Simulation summary

[DD-r2SCANH with spin-orbit coupling] PtBaF4 [I4/mcm]: excess of the smallest direct bandgap over the fundamental bandgap at the DD-r2SCANH level = 0.00 eV
[DD-r2SCANH] AlNaSi3O8 [P-4]: excess of the smallest direct bandgap over the fundamental bandgap at the DD-r2SCANH level = 0.00 eV
[DD-r2SCANH with spin-orbit coupling] LiZnP [F-43m]: excess of the smallest direct bandgap over the fundamental bandgap at the DD-r2SCANH level = 0.59 eV
[DD-r2SCANH] potassium silicide (KSi) [P-43n]: excess of the smallest direct bandgap over the fundamental bandgap at the DD-r2SCANH level = 0.00 eV
[DD-r2SCANH] K3Ca2H7 [I4/mmm]: excess of the smallest direct bandgap over the fundamental bandgap at the DD-r2SCANH level = 0.07 eV
[DD-r2SCANH with spin-orbit coupling] Be2MgSe3 [Cmc2_1]: excess of the smallest direct bandgap over the fundamental bandgap at the DD-r2SCANH level = 0.05 eV
[DD-r2SCANH] Na5VO8S [P2_1]: excess of the smallest direct bandgap over the fundamental bandgap at the DD-r2SCANH level = 0.00 eV
[DD-r2SCANH with spin-orbit coupling] BaLuF5 [P4/mmm]: excess of the smallest direct bandgap over the fundamental bandgap at the DD-r2SCANH level = 0.16 eV
[DD-r2SCANH with spin-orbit coupling] ScAgCs2F6 [Fm-3m]: excess of the smallest direct bandgap over the fundamental bandgap at the DD-r2SCANH level = 0.22 eV
[DD-r2SCANH with spin-orbit coupling] TaTl3S4 [I-43m]: excess of the smallest direct bandgap over the fundamental bandgap at the DD-r2SCANH level = 0.25 eV
[DD-r2SCANH with spin-orbit coupling] Cs2AgBiCl6 double perovskite [Fm-3m]: excess of the smallest direct bandgap over the fundamental bandgap at the DD-r2SCANH level = 0.50 eV
[DD-r2SCANH] boron trioxide (B2O3) [I-42d]: excess of the smallest direct bandgap over the fundamental bandgap at the DD-r2SCANH level = 0.00 eV
[DD-r2SCANH with spin-orbit coupling] TaSbO4 [Pna21]: excess of the smallest direct bandgap over the fundamental bandgap at the DD-r2SCANH level = 0.00 eV
[DD-r2SCANH with spin-orbit coupling] Sr2OTe [P4/nmm]: excess of the smallest direct bandgap over the fundamental bandgap at the DD-r2SCANH level = 0.00 eV
[DD-r2SCANH with spin-orbit coupling] NbBiBa2O6 [R-3]: excess of the smallest direct bandgap over the fundamental bandgap at the DD-r2SCANH level = 0.03 eV
[DD-r2SCANH with spin-orbit coupling] CdTl2GeSe4 [I-42m]: excess of the smallest direct bandgap over the fundamental bandgap at the DD-r2SCANH level = 0.00 eV
[DD-r2SCANH with spin-orbit coupling] AlTlSi2Te6 [P1]: excess of the smallest direct bandgap over the fundamental bandgap at the DD-r2SCANH level = 0.35 eV
[DD-r2SCANH with spin-orbit coupling] VLiRb2O4 [Cmc2_1]: excess of the smallest direct bandgap over the fundamental bandgap at the DD-r2SCANH level = 0.06 eV
[DD-r2SCANH with spin-orbit coupling] tetragonal zirconium dioxide: excess of the smallest direct bandgap over the fundamental bandgap at the DD-r2SCANH level = 0.10 eV
[DD-r2SCANH with spin-orbit coupling] BaLi2GeS4 [I-42m]: excess of the smallest direct bandgap over the fundamental bandgap at the DD-r2SCANH level = 0.00 eV
[DD-r2SCANH with spin-orbit coupling] Rb2LiAlF6 [Fm-3m]: excess of the smallest direct bandgap over the fundamental bandgap at the DD-r2SCANH level = 0.00 eV
[DD-r2SCANH with spin-orbit coupling] Cs3Au3As2 [R-3m]: excess of the smallest direct bandgap over the fundamental bandgap at the DD-r2SCANH level = 0.18 eV
[DD-r2SCANH with spin-orbit coupling] Sr3Sc3B5O15 [R3]: excess of the smallest direct bandgap over the fundamental bandgap at the DD-r2SCANH level = 0.07 eV
[DD-r2SCANH with spin-orbit coupling] BeCsAsO4 [F-43m]: excess of the smallest direct bandgap over the fundamental bandgap at the DD-r2SCANH level = 0.00 eV
[DD-r2SCANH with spin-orbit coupling] TlLiO2 [I4_1/amd]: excess of the smallest direct bandgap over the fundamental bandgap at the DD-r2SCANH level = 1.27 eV
[DD-r2SCANH with spin-orbit coupling] demicheleite-(I) (BiSI) [Pnma]: excess of the smallest direct bandgap over the fundamental bandgap at the DD-r2SCANH level = 0.03 eV
[DD-r2SCANH] aluminium phosphate (AlPO4) [P-42_1c]: excess of the smallest direct bandgap over the fundamental bandgap at the DD-r2SCANH level = 0.00 eV
[DD-r2SCANH with spin-orbit coupling] aragonite-type barium carbonate: excess of the smallest direct bandgap over the fundamental bandgap at the DD-r2SCANH level = 0.00 eV
[DD-r2SCANH with spin-orbit coupling] ZnLu2BaO5 [Pnma]: excess of the smallest direct bandgap over the fundamental bandgap at the DD-r2SCANH level = 0.00 eV
[DD-r2SCANH with spin-orbit coupling] WAg2Se4 [I-42m]: excess of the smallest direct bandgap over the fundamental bandgap at the DD-r2SCANH level = 0.32 eV
[DD-r2SCANH with spin-orbit coupling] KCuTe [P63/mmc]: excess of the smallest direct bandgap over the fundamental bandgap at the DD-r2SCANH level = 0.00 eV
[DD-r2SCANH with spin-orbit coupling] rubidium tetrafluoroborate (RbBF4) [P4_2/nmc]: excess of the smallest direct bandgap over the fundamental bandgap at the DD-r2SCANH level = 0.00 eV